{"formula": "Chevrel phase Mo6LuS8", "case": "r2SCAN structure", "xc": "LAK + Boltzmann transport with a constant relaxation time", "remark": "the same calculation in r2SCAN missed its lab check on Hall coefficients for a constant mean free path; so anisotropic that a polycrystal's value can lie far from the mean", "ordinary Hall coefficient for B ∥ a and ω_cτ ≪ 1 at 295 K (R_H < 0 for electrons) [×10⁻¹⁰ m³/C]": 14.1, "low-field ordinary Hall coeff. (295 K, B ∥ c, n-type negative) [×10⁻¹⁰ m³/C]": 48.7, "directional mean of the ordinary Hall coefficient for ω_cτ ≪ 1 at 295 K (R_H < 0 for electrons) [×10⁻¹⁰ m³/C]": 25.6}
{"formula": "isolated system of one neutral aluminum atom and one neutral rhenium atom", "case": "lowest electronic state found, relative to the separate atoms", "xc": "scalar-relativistic Hartree-Fock", "remark": "not checked against measurements; lacks spin-orbit coupling, which matters here", "interaction energy ΔE_int at 1.5 Å [eV]": 15.42, "interaction energy ΔE_int at 1.6 Å [eV]": 10.43, "interaction energy ΔE_int at 1.8 Å [eV]": 4.689, "interaction energy ΔE_int at 2 Å [eV]": 1.980, "interaction energy ΔE_int at 2.2 Å [eV]": 0.807}
{"formula": "bare tungsten(110)", "case": "reaction MoOF4 → MoF4* + O* at a full inhibitor layer of aniline (bound by aniline → C6H6N* + ½ H2; 2.0 per nm²), 1.48 nm² cell, gas at 10 Pa", "xc": "transition-state theory on optB88-vdW//r2SCAN+rVV10", "remark": "not checked against measurements; with estimated vibrations", "log10(r_net / s⁻¹) per site at 250 °C, competing reactions neglected": 4.2, "log10(r_net / s⁻¹) per site at 400 °C, competing reactions neglected": 4.0, "log10(r_net / s⁻¹) per site at 550 °C, competing reactions neglected": 3.7}
{"formula": "low-density non-crystalline InGaZnO4 (mass density 5.53 g/cm³)", "case": "O atom (bonded to 1 In and 2 Ga at 1.84 to 2.32 Å), defect-free, quenched sample 2", "xc": "LAK on r2SCAN geometries", "remark": "such values missed their lab check; a learned potential made the glass", "nuclear quadrupole coupling constant C_Q of ¹⁷O [MHz]": 5.45}
{"formula": "bare molybdenum(110)", "case": "reaction MoCl5 → MoCl4* + Cl* at a full inhibitor layer of pyridine (bound by pyridine → C5H4N* + ½ H2; 4.6 per nm²), 1.54 nm² cell", "xc": "r2SCAN+rVV10", "remark": "not checked against measurements; other bonds change too", "reaction energy with the products still adsorbed, referenced to the separated reactants [eV]": -2.32}
{"formula": "TiN(111), with a full layer of O in the places of the next N, and H on one O in three, carrying the product of O-H* + MoO2Cl2 → O-MoO2Cl* + HCl", "case": "reaction MoO2Cl* + H2 → MoHOCl(OH)*, 0.93 nm² cell", "xc": "r2SCAN+rVV10", "remark": "the reference surface relaxed to a lower form; the surface rearranged as it relaxed", "Bader charge of the reacting Mo atom at the transition state [e]": 2.27, "Bader charge of the reacting O atom at the transition state [e]": -1.16}
{"formula": "a-InGaO (In:Ga = 1:1)", "case": "O atom (bonded to 2 In and 1 Ga; 2.60 Å from the defect) at interstitial H (charge -1; as H on metal; nearest metals Ga at 1.7 Å, In at 2.0 Å, Ga at 2.7 Å, In at 3.3 Å and In at 3.3 Å)", "xc": "r²SCAN", "remark": "not checked against measurements; a learned potential made the glass; usually not the lowest form at this charge; without the cell's charged background, about 0.2 eV higher per unit of positive charge; with the core hole its sign may differ", "initial-state ΔBE(O 1s) vs. the O mean in the defect-free film [eV]": -0.35, "initial-state chemical shift of the O 1s XPS binding energy from the same atom's defect-free value [eV]": -0.19}
{"formula": "P21/c HfO2 with 12.5% of the cations replaced by Dy, charge-balanced by O vacancies at 3.12% site concentration", "case": "stress-free, one quasi-random Hf28Dy4O62 cell", "xc": "PBEsol", "remark": "not checked against measurements", "total energy difference with respect to the polar Pca2_1 polymorph [meV per formula unit]": -32.6}
{"formula": "near-interfacial oxygen vacancy in the HfO2/GaN(0001) system", "case": "2.5 Å into the amorphous HfO2 from interface 1, the Ga face, (0001), of GaN against HfO2, at a site bonded to 3 Hf, Fermi level at the VBM of GaN, against O2 molecules", "xc": "HSE06", "remark": "one site in one model; the defect moves or rebonds away from this site; not checked against measurements", "formation energy for a defect charge of 0 [eV]": 4.62}
{"formula": "gas-phase reaction In(triaz) → In + triaz", "case": "triaz: 1,3-diisopropyltriazenido", "xc": "r2SCAN-D4//PBE0-D3(BJ)", "remark": "not checked against measurements; spin-orbit coupling is treated only roughly", "bond dissociation enthalpy, ΔH_298 [kJ mol⁻¹]": 278.4}
{"formula": "a free-standing (-101) film of 3 cation layers cut from monoclinic (P21/c) ZrO2", "case": "bare", "xc": "one-shot HSE06 on r2SCAN+rVV10 orbitals and geometries", "remark": "not checked against measurements; the film left that phase as it relaxed, and what it became depends on the search; the k-mesh can miss a band edge", "ionisation energy I (mean of top and bottom faces) [eV]": 7.86, "electron affinity referenced to the mean vacuum level of the two surfaces [eV]": 2.49, "theoretical VBM–CBM gap (counting any surface states) [eV]": 5.37}
{"formula": "anatase TiO2", "case": "(101) film at +2% biaxial strain, space group C2/m, the ideal anatase cell's axes", "xc": "LDA", "remark": "the same calculation in r2SCAN+rVV10 missed its lab check; r2SCAN+rVV10 missed a lab check of how strain shifts anatase's soft mode", "soft-mode frequency along the a axis [1/cm]": 269, "soft TO mode frequency for E ∥ b [1/cm]": 192, "c-axis soft-mode frequency [1/cm]": 335, "ratio of the soft-mode dielectric strength to the ionic permittivity along a": 0.69, "soft-mode dielectric strength normalised to the sum over all polar phonons (E ∥ b)": 0.90, "relative weight of the soft mode in the phonon part of the permittivity (E ∥ c)": 0.98}
{"formula": "4H-SiC", "sg": "P63mc", "case": "vacancy on Si's site, 4H polytype, hexagonal (h) Si site, charge +2, no free-carrier scattering, 1e20 defects/cm³, 300 K, relaxation-time approximation", "xc": "PBEsol (partly with r2SCAN force constants) + T-matrix and Boltzmann transport", "remark": "the same calculation in r2SCAN missed its lab check on dopants that give free carriers; the defect's scattering is probably a little low; the change in the bonds probably reaches beyond the atoms calculated; from a small supercell, whose images affect the defect strongly; a lower structure may have been missed; this charge state may not be the stable one; sensitive to a small gap between the defect's levels", "frequency below which phonons contribute 50% of κ_L [THz]": 2.3, "phonon mean free path at 50% cumulative thermal conductivity [nm]": 1500}
{"formula": "bare Cu(111) slab", "case": "one impact of a neutral 25 eV Ar atom, incident along the normal, aimed at a point 0.1 Å from the middle of the widest gap between the top atoms, on a line that passes 1.36 Å from Cu at the top and 1.47 Å from Cu at the top, slab at 0 K, depths below the host's highest atom, negative above it", "xc": "r2SCAN molecular dynamics", "remark": "one trajectory, not a mean", "ΔE_pot at 214.3 fs [eV]": 7.76}
{"formula": "amorphous In-Ga-Zn-O (In:Ga:Zn = 3:1:2)", "case": "O atom (bonded to 2 In and 1 Zn; to 2 In and 2 Zn without the defect; 1.65 Å from the defect) at an O vacancy holding two H (charge +2; as one H on metal and a hydroxyl; the missing O was bonded to 2 In and 1 Ga; nearest metals In at 2.1 Å, In at 2.4 Å, Ga at 2.4 Å, Ga at 3.2 Å and Zn at 3.5 Å)", "xc": "r²SCAN", "remark": "not checked against measurements; a learned potential made the glass; without the cell's charged background, about 0.2 eV higher per unit of positive charge; with the core hole its sign may differ", "initial-state ΔBE(O 1s) vs. the O mean in the defect-free film [eV]": 0.14, "initial-state chemical shift of the O 1s XPS binding energy from the same atom's defect-free value [eV]": 0.15}
{"formula": "reaction vtms* → Si(CH3)3* + CH2CH* on Al-terminated θ-CuAl2(001)", "case": "vtms: vinyltrimethylsilane, SiC5H12", "xc": "rev-vdW-DF2", "remark": "not checked against measurements", "ΔE_r (each adsorbed species calculated separately) [eV]": -0.05}